Formula & Case & Method & Remark & Binding energy E$_{b}$ of the hafnium 4f7/2 level with respect to the vacuum level of the surface without adsorbates (calibrated to one measured line) [eV] \\
\hline
fluorinated m-HfO$_{2}$(001) with 7.6 bridging F/nm² & surface Hf atom (bonded to 4 O and 2 F, and to N of the adsorbate; 0.9 Å below the adsorbate-free surface's top heavy atom) beside intact adsorbed SiMe3(NMe2), coverage = 0.95/nm2 & r2SCAN ΔSCF on r2SCAN+rVV10 geometries & its lab check passed, but had no case like this; one of several forms of this termination; the surface is metastable, as it has a lower form; its calibration, in a metal, may not carry over; less sure for a transition metal in a compound & 22.65 \\